DFT results

Calculations on BaFe3Si3 [P63/m] with a learned potential, on slabs that it relaxed and DFT didn't yield a mean surface energy γ of the equilibrium morphology (slabs relaxed by ML force field, not by DFT) of 0.78 J m-2, an area fraction of the dominant facet family in the Wulff shape (MLIP-relaxed slabs, no DFT relaxation) of 67 %, an equilibrium morphology flatness from MLFF-optimised slabs without DFT re-optimisation of 1, a Wulff shape elongation (MLIP-relaxed slabs, no DFT relaxation) of 2.18 and a Wulff shape sphericity (MLIP-relaxed slabs, no DFT relaxation) of 0.87.
With a learned potential, on slabs that it relaxed and DFT didn't, we obtain for PbS2 [#205] a mean surface energy γ of the equilibrium morphology (slabs relaxed by ML force field, not by DFT) of 0.30 J m-2, an area fraction of the dominant facet family in the Wulff shape (MLIP-relaxed slabs, no DFT relaxation) of 77 %, an equilibrium morphology flatness from MLFF-optimised slabs without DFT re-optimisation of 1, a Wulff shape elongation (MLIP-relaxed slabs, no DFT relaxation) of 1 and a Wulff shape sphericity (MLIP-relaxed slabs, no DFT relaxation) of 0.86.
With a learned potential, on slabs that it relaxed and DFT didn't, we obtain for Zr4O [P63/mmc] (face: (0 0 1)) a mean surface energy γ of the equilibrium morphology (slabs relaxed by ML force field, not by DFT) of 1.97 J m-2, an area fraction of the dominant facet family in the Wulff shape (MLIP-relaxed slabs, no DFT relaxation) of 60 %, an equilibrium morphology flatness from MLFF-optimised slabs without DFT re-optimisation of 1, a Wulff shape elongation (MLIP-relaxed slabs, no DFT relaxation) of 1.01, a Wulff shape sphericity (MLIP-relaxed slabs, no DFT relaxation) of 0.96 and an A({001})/A_total in the Wulff construction (slabs relaxed by MLIP only, not DFT) of 10 %.
Calculations on CsFe4Al7O17 [#194] with a learned potential, on slabs that it relaxed and DFT didn't yield a mean surface energy γ of the equilibrium morphology (slabs relaxed by ML force field, not by DFT) of 1.49 J m-2, an area fraction of the dominant facet family in the Wulff shape (MLIP-relaxed slabs, no DFT relaxation) of 43 %, an equilibrium morphology flatness from MLFF-optimised slabs without DFT re-optimisation of 1.43, a Wulff shape elongation (MLIP-relaxed slabs, no DFT relaxation) of 1 and a Wulff shape sphericity (MLIP-relaxed slabs, no DFT relaxation) of 0.91.
Calculations on YHg2 [#191] (face: (0 0 1)) with a learned potential, on slabs that it relaxed and DFT didn't yield a mean surface energy γ of the equilibrium morphology (slabs relaxed by ML force field, not by DFT) of 1.20 J m-2, an area fraction of the dominant facet family in the Wulff shape (MLIP-relaxed slabs, no DFT relaxation) of 53 %, an equilibrium morphology flatness from MLFF-optimised slabs without DFT re-optimisation of 1.27, a Wulff shape elongation (MLIP-relaxed slabs, no DFT relaxation) of 1, a Wulff shape sphericity (MLIP-relaxed slabs, no DFT relaxation) of 0.96 and an A({001})/A_total in the Wulff construction (slabs relaxed by MLIP only, not DFT) of 0.00 %.
Calculations on Sc27GeN24 [P3m1] (face: (1 0 15)) with a learned potential, on slabs that it relaxed and DFT didn't yield a mean surface energy γ of the equilibrium morphology (slabs relaxed by ML force field, not by DFT) of 2.20 J m-2, an area fraction of the dominant facet family in the Wulff shape (MLIP-relaxed slabs, no DFT relaxation) of 38 %, an equilibrium morphology flatness from MLFF-optimised slabs without DFT re-optimisation of 1.49, a Wulff shape elongation (MLIP-relaxed slabs, no DFT relaxation) of 1, a Wulff shape sphericity (MLIP-relaxed slabs, no DFT relaxation) of 0.90 and a contribution of {1 0 15} faces to the surface area of the equilibrium morphology (slabs optimised with a machine-learning force field, not DFT) of 0.00 %.
With a learned potential, on slabs that it relaxed and DFT didn't, we obtain for AlTi4N4 [#87] (face: (0 0 1)) a mean surface energy γ of the equilibrium morphology (slabs relaxed by ML force field, not by DFT) of 1.78 J m-2, an area fraction of the dominant facet family in the Wulff shape (MLIP-relaxed slabs, no DFT relaxation) of 40 %, an equilibrium morphology flatness from MLFF-optimised slabs without DFT re-optimisation of 1, a Wulff shape elongation (MLIP-relaxed slabs, no DFT relaxation) of 1.09, a Wulff shape sphericity (MLIP-relaxed slabs, no DFT relaxation) of 0.86 and an A({001})/A_total in the Wulff construction (slabs relaxed by MLIP only, not DFT) of 32 %.
Calculations on Y3Sb5O12 [#217] with a learned potential, on slabs that it relaxed and DFT didn't yield a mean surface energy γ of the equilibrium morphology (slabs relaxed by ML force field, not by DFT) of 1.07 J m-2, an area fraction of the dominant facet family in the Wulff shape (MLIP-relaxed slabs, no DFT relaxation) of 76 %, an equilibrium morphology flatness from MLFF-optimised slabs without DFT re-optimisation of 1, a Wulff shape elongation (MLIP-relaxed slabs, no DFT relaxation) of 1 and a Wulff shape sphericity (MLIP-relaxed slabs, no DFT relaxation) of 0.96.
Calculations on Nd2MgAg2 [#127] (face: (0 0 1)) with a learned potential, on slabs that it relaxed and DFT didn't yield a mean surface energy γ of the equilibrium morphology (slabs relaxed by ML force field, not by DFT) of 1.09 J m-2, an area fraction of the dominant facet family in the Wulff shape (MLIP-relaxed slabs, no DFT relaxation) of 28 %, an equilibrium morphology flatness from MLFF-optimised slabs without DFT re-optimisation of 1.04, a Wulff shape elongation (MLIP-relaxed slabs, no DFT relaxation) of 1, a Wulff shape sphericity (MLIP-relaxed slabs, no DFT relaxation) of 0.97 and an A({001})/A_total in the Wulff construction (slabs relaxed by MLIP only, not DFT) of 5 %.
With a learned potential, on slabs that it relaxed and DFT didn't, we obtain for Fe4CoSb4 [#87] a mean surface energy γ of the equilibrium morphology (slabs relaxed by ML force field, not by DFT) of 0.82 J m-2, an area fraction of the dominant facet family in the Wulff shape (MLIP-relaxed slabs, no DFT relaxation) of 60 %, an equilibrium morphology flatness from MLFF-optimised slabs without DFT re-optimisation of 1, a Wulff shape elongation (MLIP-relaxed slabs, no DFT relaxation) of 1.93 and a Wulff shape sphericity (MLIP-relaxed slabs, no DFT relaxation) of 0.87.
With a learned potential, on slabs that it relaxed and DFT didn't, we obtain for KCu2AsSe4 [I-42m] a mean surface energy γ of the equilibrium morphology (slabs relaxed by ML force field, not by DFT) of 0.24 J m-2, an area fraction of the dominant facet family in the Wulff shape (MLIP-relaxed slabs, no DFT relaxation) of 49 %, an equilibrium morphology flatness from MLFF-optimised slabs without DFT re-optimisation of 1, a Wulff shape elongation (MLIP-relaxed slabs, no DFT relaxation) of 1.34 and a Wulff shape sphericity (MLIP-relaxed slabs, no DFT relaxation) of 0.88.
Calculations on Fe3Hg [#132] with a learned potential, on slabs that it relaxed and DFT didn't yield a mean surface energy γ of the equilibrium morphology (slabs relaxed by ML force field, not by DFT) of 1.33 J m-2, an area fraction of the dominant facet family in the Wulff shape (MLIP-relaxed slabs, no DFT relaxation) of 57 %, an equilibrium morphology flatness from MLFF-optimised slabs without DFT re-optimisation of 1, a Wulff shape elongation (MLIP-relaxed slabs, no DFT relaxation) of 1.28 and a Wulff shape sphericity (MLIP-relaxed slabs, no DFT relaxation) of 0.90.
With a learned potential, on slabs that it relaxed and DFT didn't, we obtain for Sc3Ta2Pb2B8 [#187] a mean surface energy γ of the equilibrium morphology (slabs relaxed by ML force field, not by DFT) of 0.98 J m-2, an area fraction of the dominant facet family in the Wulff shape (MLIP-relaxed slabs, no DFT relaxation) of 72 %, an equilibrium morphology flatness from MLFF-optimised slabs without DFT re-optimisation of 4.84, a Wulff shape elongation (MLIP-relaxed slabs, no DFT relaxation) of 1 and a Wulff shape sphericity (MLIP-relaxed slabs, no DFT relaxation) of 0.62.
Calculations on LiZr30Ge8N10Te4 [#10] with a learned potential, on slabs that it relaxed and DFT didn't yield a mean surface energy γ of the equilibrium morphology (slabs relaxed by ML force field, not by DFT) of 0.66 J m-2, an area fraction of the dominant facet family in the Wulff shape (MLIP-relaxed slabs, no DFT relaxation) of 78 %, an equilibrium morphology flatness from MLFF-optimised slabs without DFT re-optimisation of 6.62, a Wulff shape elongation (MLIP-relaxed slabs, no DFT relaxation) of 1.03 and a Wulff shape sphericity (MLIP-relaxed slabs, no DFT relaxation) of 0.54.
With a learned potential, on slabs that it relaxed and DFT didn't, we obtain for MgVSi2O6 [#15] a mean surface energy γ of the equilibrium morphology (slabs relaxed by ML force field, not by DFT) of 1.46 J m-2, an area fraction of the dominant facet family in the Wulff shape (MLIP-relaxed slabs, no DFT relaxation) of 35 %, an equilibrium morphology flatness from MLFF-optimised slabs without DFT re-optimisation of 1.21, a Wulff shape elongation (MLIP-relaxed slabs, no DFT relaxation) of 1.2 and a Wulff shape sphericity (MLIP-relaxed slabs, no DFT relaxation) of 0.90.
With a learned potential, on slabs that it relaxed and DFT didn't, we obtain for Ba2La2Zn13 [#139] a mean surface energy γ of the equilibrium morphology (slabs relaxed by ML force field, not by DFT) of 0.83 J m-2, an area fraction of the dominant facet family in the Wulff shape (MLIP-relaxed slabs, no DFT relaxation) of 36 %, an equilibrium morphology flatness from MLFF-optimised slabs without DFT re-optimisation of 1.7, a Wulff shape elongation (MLIP-relaxed slabs, no DFT relaxation) of 1 and a Wulff shape sphericity (MLIP-relaxed slabs, no DFT relaxation) of 0.91.
Calculations on Ba3BeO3(O2) [#28] with a learned potential, on slabs that it relaxed and DFT didn't yield a mean surface energy γ of the equilibrium morphology (slabs relaxed by ML force field, not by DFT) of 0.71 J m-2, an area fraction of the dominant facet family in the Wulff shape (MLIP-relaxed slabs, no DFT relaxation) of 26 %, an equilibrium morphology flatness from MLFF-optimised slabs without DFT re-optimisation of 1.35, a Wulff shape elongation (MLIP-relaxed slabs, no DFT relaxation) of 1.06 and a Wulff shape sphericity (MLIP-relaxed slabs, no DFT relaxation) of 0.91.
Calculations on Li2SO4 [#227] with a learned potential, on slabs that it relaxed and DFT didn't yield a mean surface energy γ of the equilibrium morphology (slabs relaxed by ML force field, not by DFT) of 0.14 J m-2, an area fraction of the dominant facet family in the Wulff shape (MLIP-relaxed slabs, no DFT relaxation) of 100 %, an equilibrium morphology flatness from MLFF-optimised slabs without DFT re-optimisation of 1, a Wulff shape elongation (MLIP-relaxed slabs, no DFT relaxation) of 1 and a Wulff shape sphericity (MLIP-relaxed slabs, no DFT relaxation) of 0.90.
With a learned potential, on slabs that it relaxed and DFT didn't, we obtain for LaPd5Si [#123] a mean surface energy γ of the equilibrium morphology (slabs relaxed by ML force field, not by DFT) of 1.71 J m-2, an area fraction of the dominant facet family in the Wulff shape (MLIP-relaxed slabs, no DFT relaxation) of 33 %, an equilibrium morphology flatness from MLFF-optimised slabs without DFT re-optimisation of 1, a Wulff shape elongation (MLIP-relaxed slabs, no DFT relaxation) of 1.01 and a Wulff shape sphericity (MLIP-relaxed slabs, no DFT relaxation) of 0.97.
With a learned potential, on slabs that it relaxed and DFT didn't, we obtain for Cr2B3 [#63] a mean surface energy γ of the equilibrium morphology (slabs relaxed by ML force field, not by DFT) of 2.58 J m-2, an area fraction of the dominant facet family in the Wulff shape (MLIP-relaxed slabs, no DFT relaxation) of 66 %, an equilibrium morphology flatness from MLFF-optimised slabs without DFT re-optimisation of 1.07, a Wulff shape elongation (MLIP-relaxed slabs, no DFT relaxation) of 1.1 and a Wulff shape sphericity (MLIP-relaxed slabs, no DFT relaxation) of 0.89.
Calculations on Ti3Ni2Si [#227] with a learned potential, on slabs that it relaxed and DFT didn't yield a mean surface energy γ of the equilibrium morphology (slabs relaxed by ML force field, not by DFT) of 2.57 J m-2, an area fraction of the dominant facet family in the Wulff shape (MLIP-relaxed slabs, no DFT relaxation) of 35 %, an equilibrium morphology flatness from MLFF-optimised slabs without DFT re-optimisation of 1, a Wulff shape elongation (MLIP-relaxed slabs, no DFT relaxation) of 1 and a Wulff shape sphericity (MLIP-relaxed slabs, no DFT relaxation) of 0.98.
With a learned potential, on slabs that it relaxed and DFT didn't, we obtain for Zr4N5 [I4/m] a mean surface energy γ of the equilibrium morphology (slabs relaxed by ML force field, not by DFT) of 1.59 J m-2, an area fraction of the dominant facet family in the Wulff shape (MLIP-relaxed slabs, no DFT relaxation) of 53 %, an equilibrium morphology flatness from MLFF-optimised slabs without DFT re-optimisation of 1, a Wulff shape elongation (MLIP-relaxed slabs, no DFT relaxation) of 1.01 and a Wulff shape sphericity (MLIP-relaxed slabs, no DFT relaxation) of 0.87.
With a learned potential, on slabs that it relaxed and DFT didn't, we obtain for CoV2O4 [#227] a mean surface energy γ of the equilibrium morphology (slabs relaxed by ML force field, not by DFT) of 1.77 J m-2, an area fraction of the dominant facet family in the Wulff shape (MLIP-relaxed slabs, no DFT relaxation) of 54 %, an equilibrium morphology flatness from MLFF-optimised slabs without DFT re-optimisation of 1, a Wulff shape elongation (MLIP-relaxed slabs, no DFT relaxation) of 1 and a Wulff shape sphericity (MLIP-relaxed slabs, no DFT relaxation) of 0.96.
With a learned potential, on slabs that it relaxed and DFT didn't, we obtain for Pr2TeSe2 [I-42d] a mean surface energy γ of the equilibrium morphology (slabs relaxed by ML force field, not by DFT) of 0.77 J m-2, an area fraction of the dominant facet family in the Wulff shape (MLIP-relaxed slabs, no DFT relaxation) of 32 %, an equilibrium morphology flatness from MLFF-optimised slabs without DFT re-optimisation of 1, a Wulff shape elongation (MLIP-relaxed slabs, no DFT relaxation) of 1.03 and a Wulff shape sphericity (MLIP-relaxed slabs, no DFT relaxation) of 0.97.